Computed values

crystal; space group; case; functional; remark; result
CdBr2; -; free-standing 2D crystal, parallel bilayer, Br-on-Br stacking; rev-vdW-DF2; -; ionization energy 7.3 eV
AgPO2; Pm; -; MACE-MPA-0+D3(BJ) (machine-learned potential); doubtful: it relaxed to a cell whose proportions differ from the given one's by over 8%; formation energy from the elements -1.2 eV/atom
KInAs; C2/m; -; MS0; -; theoretical band gap 0.6 eV
GdInO3; P-3m1; superlattice, 2/2 stacking; PBEsol; -; "crystallographic density D_x 8.155 g/cm^3; mean NN distance 2.239 angstrom; a-axis length 3.605 angstrom; c 11.58 angstrom; average distance from Gd to its 7 nearest neighbors 2.360 angstrom; average distance from In to its 7 nearest neighbors 2.329 angstrom"
Li2TaNbFe2Sn2; P-4m2; superlattice, 1/1 stacking; PBEsol; -; conduction-band effective mass 0.43 m_0
Nb2Ta2Co6AgIr; R3m; superlattice, 2/2 stacking; MACE-MPA-0 (machine-learned potential); -; formation energy from the elements -0.1 eV/atom
La2AuZnSiGe; P3m1; superlattice, 2/2 stacking; SOGGA; -; DOS within ~0.4 eV of E_F 0.649 states/eV per atom
SrAu2Sn2; P4/nmm; -; vdW-DF2; doubtful: it includes the strain energy of another functional's geometry; formation energy from the elements -0.4 eV/atom